| Formula | Space group | Functional | Remark | Net magnetic moment [μB/atom] | observed |
|---|---|---|---|---|---|
| HoMnO3 | P63cm | LDA | in its own antiferromagnetic order; 4f moments left out | 0.00 | - |
| molybdenum sulfide (Mo<sub>2</sub>S<sub>3</sub>) | P2<sub>1</sub>/m | LAK | in its own antiferromagnetic order | 0.00 | - |
| Ce<sub>15</sub>B<sub>8</sub>N<sub>25</sub> | R-3c | r²SCAN+D3 | - | 0.19 | - |
| rock-salt EuS | Fm-3m | PBE0 | - | 3.50 | saturation moment per atom 3.44 μB (NaCl type, 0 K) |
| C15 ZrV2 | Fd-3m | B3LYP | in its own antiferromagnetic order | 0.00 | - |
| thorium sulfide (Th<sub>2</sub>S<sub>3</sub>) | Pnma | r²SCAN | - | 0.05 | - |
| B1 GdAs | - | optB86b-vdW | - | 3.50 | - |
| haydeeite (Cu<sub>3</sub>Mg(OH)<sub>6</sub>Cl<sub>2</sub>) | - | vdW-DF-cx | - | 0.17 | - |